Simulation summary

* cubic In₂O₃, nearest-neighbor Zn_In–Vac_In pair, charge -1, spin 1/2, on the In site with 6 O at a mean 2.18 Å and the In site with 6 O at a mean 2.19 Å, about C1 symmetry, nucleus: In with 6 O at 2.14 to 2.35 Å, 3.21 Å from the atom with the most spin: HSE (remark: the isotropic part lacks core polarization) ¹¹⁵In isotropic hyperfine constant -36.8 MHz, ¹¹⁵In dipolar hyperfine coupling T (A∥ = A_iso + 2T) -0.65 MHz
* InGaZnO₄ (space group P2/m, #10), nearest-neighbor Si_Ga–Vac_In pair, Ga and Zn ordered in rows, charge -1, spin 1/2, on the In site with 6 O at a mean 2.19 Å, about C1 symmetry, nucleus: In with 6 O at 2.09 to 2.26 Å, 2.24 Å from the atom with the most spin: HSE (remark: the isotropic part lacks core polarization) ¹¹⁵In isotropic hyperfine constant -75.0 MHz, ¹¹⁵In dipolar hyperfine coupling T (A∥ = A_iso + 2T) -2.26 MHz